Computed values

## monoclinic HfO2 (P21/c), C on O's site next to S on O's site, charge -1, spin 1/2, on the O site with 4 Hf at a mean 2.20 Å and the O site with 3 Hf at a mean 2.08 Å, about C1 symmetry, nucleus: Hf with 5 O at 2.04 to 2.35 Å, 1 C at 2.17 Å and 1 S at 2.54 Å, 2.17 Å from the atom with the most spin
DFT-HSE06 results
remark: this charge is never the stable one; the isotropic part lacks core polarization
¹⁷⁷Hf principal hyperfine coupling constant (smallest in magnitude): -13.4 MHz
intermediate-magnitude principal value of the ¹⁷⁷Hf hyperfine tensor: -16.9 MHz
largest-magnitude principal value of the ¹⁷⁷Hf hyperfine tensor: -19.6 MHz